Relaxed structures from a DFT study of the reaction Ta(CH3)3Cl2* → Ta(CH2)(CH3)2Cl2* + H* on Si-terminated TaSi2(10-12) precovered with 6.5 CH3 per nm²

They can include metastable forms and reference structures, such as a clean host or a free molecule. Learned potentials proposed many of the starting structures, and made any amorphous part.

A slab (C10H30Si60Ta27), relaxed in rev-vdW-DF2 with the first 45 atoms held:
127
Lattice="14.3049 0 0 -4.6427 10.6756 0 0 0 25" pbc="T T F"
Si 10.787 1.638 6
Si 6.519 2.264 6.038
Si -0.298 5.197 6
Si 9.74 5.822 6.038
Si 2.923 8.755 6
Si -1.344 9.381 6.038
Si 13.721 0.529 6.488
Si 2.636 4.087 6.488
Si 5.857 7.646 6.488
Ta 8.317 0.564 6.88
Si 4.068 1.101 6.86
Ta 11.538 4.123 6.88
Si 7.289 4.66 6.86
Ta 0.454 7.681 6.88
Si 10.509 8.218 6.86
Ta 0.257 3.004 7.31
Ta 3.478 6.563 7.31
Ta 6.698 10.121 7.31
Ta 1.67 0.107 7.74
Ta 4.891 3.665 7.74
Ta 8.112 7.224 7.74
Si 9.069 3.049 7.759
Si -2.015 6.607 7.759
Si 1.205 10.166 7.759
Si 12.182 1.921 8.132
Si 1.098 5.48 8.132
Si 4.319 9.038 8.132
Si 6.761 2.045 8.581
Si 2.493 2.671 8.62
Si 9.981 5.604 8.581
Si 5.714 6.229 8.62
Si -1.103 9.162 8.581
Si 8.935 9.788 8.62
Si 9.695 0.936 9.069
Si -1.389 4.494 9.069
Si 1.831 8.053 9.069
Si 0.042 1.508 9.442
Si 3.263 5.067 9.442
Si 6.483 8.625 9.442
Ta 4.291 0.971 9.461
Ta 7.512 4.53 9.461
Ta 10.733 8.088 9.461
Ta 10.536 3.411 9.891
Ta -0.548 6.97 9.891
Ta 2.672 10.528 9.891
Ta 11.956 0.504 10.32
Si 5.069 3.446 10.306
Ta 0.878 4.074 10.309
Si 8.244 7.022 10.312
Ta 4.093 7.64 10.276
Si -2.805 10.582 10.316
Si 8.176 2.305 10.668
Si 11.404 5.896 10.677
Si 0.315 9.448 10.664
Si 12.784 3.124 11.158
Si 5.952 6.039 11.239
Si 4.933 10.214 11.191
Si 2.713 2.484 11.271
Si 1.679 6.615 11.275
Si 9.135 9.593 11.309
Si 8.894 4.966 11.636
Si 5.68 1.385 11.804
Si -2.231 8.515 11.795
Ta 0.302 1.48 11.96
Ta 3.535 4.973 11.983
Ta 6.706 8.513 12.025
Si 10.329 1.896 12.137
Si -0.742 5.518 12.165
Si 2.491 9.028 12.15
Ta 6.591 3.805 12.343
Ta 9.753 7.325 12.336
Ta 3.355 0.233 12.365
Ta 7.976 0.93 12.811
Ta 11.128 4.443 12.758
Si 4.372 7.297 12.848
Ta 0.041 8.062 12.755
Si 12.317 0.653 12.9
Si 0.911 3.942 13.001
Si 4.206 2.799 13.193
Si 7.448 6.175 13.259
Si -3.642 9.976 13.263
Si -2.261 6.725 13.627
Si 8.91 3.267 13.656
Si 1.012 10.32 13.665
Si 13.039 2.869 13.807
Si 4.429 9.409 13.778
H 7.175 9 14.175
Si 2.434 5.332 14.297
C 7.317 10.11 14.329
H 0.346 6.662 14.401
H 3.076 0.732 14.467
H 1.837 7.778 14.473
C 3.395 1.812 14.637
C 1.369 6.839 14.822
H 2.451 2.309 14.91
H 6.459 10.474 14.909
H 8.016 1.099 14.953
H 8.2 10.145 14.981
C 8.607 2.061 15.147
C -3.805 9.6 15.147
H 9.838 8.761 15.407
H 4.057 1.751 15.51
C -1.953 6.822 15.532
H -2.799 9.362 15.52
C 1.086 10.457 15.59
H 9.531 1.739 15.65
C -0.965 2.532 15.678
C 4.542 9.045 15.672
H -4.15 10.503 15.674
H -1.383 5.924 15.818
H 5.953 0.801 15.938
H -0.029 1.983 15.858
H 7.958 2.603 15.852
H 3.979 4.085 15.899
H 1.213 6.935 15.909
H -1.397 7.707 15.872
H 5.404 8.391 15.872
C 3.145 4.792 15.976
H -2.923 6.791 16.049
H 3.636 8.506 15.987
H 1.888 9.803 15.96
H 0.137 10.129 16.042
H 12.502 1.959 16.107
H -0.912 3.493 16.215
H 4.63 9.955 16.285
H 3.53 5.708 16.456
H 2.37 4.373 16.638
